NaV4Fe3O12 (space group R-3, rhombohedral) was studied in PBE+U, where its maximum local spin moment equals 3.710 μ_B.